Simulation summary

compound & space group & case & theory & remark & result & expt. \\
\hline
CuAlS2 & P63/mmc & - & PBEsol+D3(BJ) & - & min. optical phonon freq. at Γ (imag. as negative) 11.28 cm-1; mean high-frequency relative permittivity 7.308; directionally averaged long-wavelength refractive index 2.703 & CuAlS2 (chalcopyrite, I-42d): refractive index = 2.4 \\
PdNb$_2$Si$_2$ & Immm & +1.5% uniaxial strain parallel to [100] & DFT-LDA & - & theoretical VBM–CBM gap 0.00 eV & - \\
Ga$_4$CdAs$_4$Te & R3m & - & SOGGA & - & average volume per atom 24.4 Å^3/atom & - \\
Cu2Ga2Se3S & C2 & at 2 GPa & GW (G₀W₀@HSE06) & - & theoretical VBM–CBM gap 1.65 eV & CuGaS0.5Se1.5 (alloy, I-42d) at ambient pressure: optical gap = 1.67 eV (absorption) \\
AlB$_7$N$_8$ & P3m1 & under biaxial strain of -0.5% in the (0001) plane & r2SCAN meta-GGA & without LO-TO splitting & top zone-centre optical mode 1282 cm-1 & - \\
Na2RbRhCl6 & R3 & - & PET-OMat-S+D3(BJ) (machine-learned potential) & - & elastic stiffness coefficient c$_{44}$ 11.99 GPa; Poisson's ratio (Hill) 0.296; longitudinal wave speed c$_L$ in a polycrystal 3.206 km s⁻¹; transverse acoustic velocity v$_T$ in polycrystalline form 1.725 km s⁻¹; elastic Debye temperature θ$_D$ 193.5 K & - \\
TaLaBa$_2$O$_6$ & C2/m & under biaxial strain of -2% in the (001) plane & GGA-PBEsol & - & theoretical VBM–CBM gap 3.52 eV & - \\
Rb$_2$AsF$_5$ & I4mm & - & SCAN+rVV10 & doubtful & directionally averaged hole effective mass (harmonic mean) 5.856 m_e & - \\